First-principles data

Cs3AuO [P63/mmc] by r2SCANh → magnetic moment per atom 0.0 μB/atom
LiHgInSb₂ [R3m, No. 160] by r2SCAN+rVV10 → magnetic moment per atom 0.0 μB/atom